Computed values

PET-OMat-S (machine-learned potential) gives Ni3Pd3Sn2 in Pm an E<sub>form</sub> of -0.29 eV atom⁻¹.
DFT (r2SCAN) predicts that Co<sub>8</sub>GeSi<sub>3</sub> in Pm, No. 6 (remark: doubtful: it includes the strain energy of another functional's geometry) has an E<sub>form</sub> of -0.24 eV atom⁻¹.
PET-OMat-S (machine-learned potential) predicts that In<sub>8</sub>N<sub>7</sub>As in R3, No. 146 has an E<sub>form</sub> of 0.27 eV atom⁻¹.
PET-MAD-S 1.6 (machine-learned potential) gives Ag<sub>2</sub>ZnGeH<sub>8</sub> in P3m1, No. 156 an E<sub>form</sub> of 0.43 eV atom⁻¹.
DFT-PBE gives HfZr3S2Se6 in Pm (remark: doubtful: it includes the strain energy of another functional's geometry) an E<sub>form</sub> of -1.40 eV atom⁻¹.
DFT (r2SCAN) predicts that cubic zirconium carbide has an E<sub>form</sub> of -1.07 eV atom⁻¹. In the lab, ZrC (Fm-3m) shows a formation enthalpy of -192 kJ/mol (face-centred cubic, 298 K).
SevenNet-l3i5 (machine-learned potential) predicts that Sn<sub>3</sub>N<sub>4</sub> (tin nitride) in I-43d, No. 220 has an E<sub>form</sub> of 0.29 eV atom⁻¹.
PET-OMat-S (machine-learned potential) gives Ga<sub>4</sub>PAs<sub>3</sub> in P3m1, No. 156 an E<sub>form</sub> of -0.34 eV atom⁻¹.
DFT-PBEsol predicts that CoNi<sub>3</sub>Ge<sub>2</sub>Si<sub>2</sub> in P4mm, No. 99 has an E<sub>form</sub> of -0.39 eV atom⁻¹.
DFT-PBE gives Ti<sub>4</sub>NiAl<sub>11</sub> in P4mm, No. 99 an E<sub>form</sub> of -0.39 eV atom⁻¹.
DFT (LDA) predicts that CdHgS<sub>2</sub> in R-3m, No. 166 has an E<sub>form</sub> of -0.38 eV atom⁻¹.
DFT-PBEsol gives ZrHf<sub>2</sub>SiO<sub>8</sub> in Pm, No. 6 an E<sub>form</sub> of -3.29 eV atom⁻¹.
DFT-PBEsol gives hexagonal rhenium diboride (remark: doubtful: it includes the strain energy of another functional's geometry) an E<sub>form</sub> of -0.46 eV atom⁻¹.
DFT-PBE predicts that WVF<sub>6</sub>Cl<sub>2</sub> in Fm-3m, No. 225 has an E<sub>form</sub> of -1.74 eV atom⁻¹.
WC gives CsRbZrBr<sub>3</sub>I<sub>3</sub> in C2, No. 5 (remark: doubtful: it includes the strain energy of another functional's geometry) an E<sub>form</sub> of -1.61 eV atom⁻¹.
DFT (LDA) predicts that InCuAu<sub>2</sub>Sn<sub>2</sub> in Immm, No. 71 (remark: doubtful: it includes the strain energy of another functional's geometry) has an E<sub>form</sub> of -0.10 eV atom⁻¹.
optB88-vdW predicts that TiSnAs<sub>2</sub>S<sub>2</sub> in Imm2, No. 44 (remark: doubtful: it includes the strain energy of another functional's geometry) has an E<sub>form</sub> of -0.53 eV atom⁻¹.
rVV10 predicts that SnSi<sub>11</sub> in P3m1, No. 156 (remark: doubtful: it includes the strain energy of another functional's geometry) has an E<sub>form</sub> of 0.08 eV atom⁻¹.
vdW-DF gives Ti<sub>2</sub>PtZn in P4/mmm, No. 123 (remark: doubtful: it includes the strain energy of another functional's geometry) an E<sub>form</sub> of -0.51 eV atom⁻¹.
AM05 predicts that KYSn<sub>2</sub>O<sub>6</sub> in I-42m, No. 121 (remark: doubtful: it includes the strain energy of another functional's geometry) has an E<sub>form</sub> of -2.05 eV atom⁻¹.
MACE-MPA-0+D3(BJ) (machine-learned potential) gives Sc<sub>2</sub>GaAlO<sub>6</sub> in R3, No. 146 an E<sub>form</sub> of -3.17 eV atom⁻¹.
PBE+U gives SrV2Ta2O9 in Cmc21 an E<sub>form</sub> of -3.04 eV atom⁻¹.
DFT (LDA) gives MgZn<sub>2</sub>O<sub>3</sub> in P3m1, No. 156 (remark: doubtful: it includes the strain energy of another functional's geometry) an E<sub>form</sub> of -2.06 eV atom⁻¹.
DFT (LDA) predicts that ScInSe<sub>2</sub>Te in R3m, No. 160 (remark: doubtful: it includes the strain energy of another functional's geometry) has an E<sub>form</sub> of -0.99 eV atom⁻¹.